Computed values

## TiV2N (titanium vanadium nitride) (C2221, no. 20), (101) slab
r2SCAN results
surface energy: 2.62 J/m2

## Pr2HgSi2 (praseodymium mercury silicide) (P4/mbm, no. 127), (310) slab
r2SCAN results
surface energy: 1.04 J/m2

## RuBe7Ge8As16 (P1), (100) surface
r2SCAN results
remark: may be polar
surface energy: 0.79 J/m2

## MgRh3 (Imm2), (010) surface
r2SCAN results
surface energy: 2.06 J/m2

## Zr-Ni-Cu compound Zr2NiCu (P21/m, no. 11), (20-1) slab, NM calculation
r2SCAN results
surface energy: 1.87 J/m2

## AgSe2 (silver selenide) (Pa-3, no. 205), (511) slab
r2SCAN+rVV10 results
remark: perhaps lowered by a distortion
surface energy: 0.55 J/m2

## Gd2Sb (gadolinium antimonide) (I4/mmm, no. 139), (001) slab
r2SCAN+rVV10 results
surface energy: 1.00 J/m2

## HgSnAs2 (mercury tin arsenide) (I-42d, no. 122), (100) slab
r2SCAN+rVV10 results
remark: perhaps lowered by a distortion
surface energy: 0.57 J/m2

## ordered V5Ge1.5Si1.5(010) (Fmm2, no. 42)
r2SCAN results
surface energy: 2.18 J/m2

## perovskite LuGaO3(001) (Pnma, no. 62)
r2SCAN results
surface energy: 1.61 J/m2

## trinickel boride(120) (Pnma, no. 62), NM calculation
r2SCAN+rVV10 results
surface energy: 3.09 J/m2

## Fe-Co compound FeCo3 (Fm-3m, no. 225), (110) slab
r2SCAN results
surface energy: 2.45 J/m2

## TlCuTe (thallium copper telluride) (P21/m, no. 11), (101) slab
r2SCAN+rVV10 results
surface energy: 0.28 J/m2

## Zr2CoP (P21/m), (100) surface
r2SCAN results
surface energy: 1.75 J/m2

## In-Sn-Bi compound InSnBi (Pnma, no. 62), (103) slab
r2SCAN+rVV10 results
surface energy: 0.47 J/m2

## Y2Ru2Ga (Immm), (001) surface
r2SCAN results
surface energy: 1.29 J/m2